Simulation summary

crystal; symmetry; system; theory; remark; Griffith K_Ic for the least tough crack-front direction [MPa m^0.5]; maximum Griffith mode-I fracture toughness over crack-front directions [MPa m^0.5]
BP; F-43m; cleavage on the (100) plane; r²SCAN; "this method missed its lab check; may depend on the slab's thickness; leaves out plastic flow and lattice trapping"; 1.36; 1.37